Calculated properties

At the HSE06 ΔSCF on r²SCAN+rVV10 geometries level, a surface Zn atom (bonded to 3 O, and to N of the adsorbate; 0.1 Å below the adsorbate-free surface's top heavy atom) beside the adsorbed product of the step SiH(NMe2)3 → SiH(NMe2)2* + NMe2* on bare (10-10) facet of hexagonal wurtzite ZnO (surface coverage 0.75 nm⁻²) (remark: its lab check passed, but had no case like this; the product may have lower forms) shows a XPS chemical shift of Zn 2p3/2 from the substrate component of 1.14 eV.